At the PET-MAD (a learned potential, unrelaxed) level, As for Si in plane 4 (site 1, with 4 Si as neighbours) at a contact of amorphous Ti0.50Si0.50 on Si, wide sample 5 shows an E_seg relative to the bulk of -0.124 eV.